Calculated properties

Sb substituting for Se in TeOSe (space group P21/m) (1 in 8) was studied in PET-OMat-S+D3(BJ) (machine-learned potential), where its ΔE_sub equals 1.09 eV.